Within DFT-r2SCAN, a near-interface Ga dangling bond (three N neighbours) with an extra H, Al2SiO5 on GaN(0001) (0.8 Å into the GaN from its (0001) gallium-face interface with Al2SiO5 (interface 1)) (remark: one site in one model; a lower structure may be missing; not checked against measurements) is found to have a binding energy (positive if bound) relative to interstitial H 5.1 Å into the GaN (Fermi level at mid-gap of GaN) of 0.89 eV and a binding energy (positive if bound) relative to interstitial H 5.1 Å into the GaN (Fermi level at the CBM of GaN) of 2.74 eV.